First-principles data

Crystal  System  Functional  Remark  Result
non-crystalline GeO2  reaction Ge-O + HCl → Ge-Cl + H-O of one molecule with one Ge-O bond, at one 1.75 Å bond picked for a low transition state, with the attacked Ge bonded to 4 O, and the leaving O to 2 Ge at an angle of 119° to the bond, in the product  r2SCAN+rVV10  a learned potential made the glass  Bader charge of the attacked Ge 2.39 e; Bader charge of the leaving O -1.24 e; Bader charge of the molecule's Cl -0.51 e; Bader charge of the transferred H 0.64 e
non-crystalline GeSe  reaction Ge-Ge + H2S → Ge-SH + H-Ge of one molecule with one Ge-Ge bond, at one 2.6 Å bond picked for a low transition state, with the attacked Ge bonded to 2 Se and 1 Ge, and the leaving Ge to 2 Se and 2 Ge at angles of 103°, 110° and 127° to the bond, with the molecule beside it, before it reacts  r2SCAN+rVV10  a learned potential made the glass  Bader charge of the attacked Ge 0.67 e; Bader charge of the leaving Ge 0.53 e; Bader charge of the molecule's S 0.00 e; Bader charge of the transferred H -0.02 e
amorphous GeS2  reaction Ge-S + H2S → Ge-SH + H-S of one molecule with one Ge-S bond, at one 2.14 Å bond picked for a low transition state, with the attacked Ge bonded to 3 S, and the leaving S to 2 Ge at an angle of 100° to the bond, with the molecule beside it, before it reacts  r2SCAN+rVV10  a learned potential made the glass  Bader charge of the attacked Ge 1.38 e; Bader charge of the leaving S -0.72 e; Bader charge of the molecule's S 0.02 e; Bader charge of the transferred H 0.12 e
non-crystalline GeSe2  reaction Ge-Se + HCl → Ge-Cl + H-Se of one molecule with one Ge-Se bond, at one 2.44 Å bond picked for a low transition state, with the attacked Ge bonded to 2 Se, and the leaving Se to 2 Ge at an angle of 94° to the bond, at the transition state  r2SCAN+rVV10  a learned potential made the glass; the attacked bond doesn't fully break  Bader charge of the attacked Ge 0.80 e; Bader charge of the leaving Se -0.45 e; Bader charge of the molecule's Cl -0.50 e; Bader charge of the transferred H 0.27 e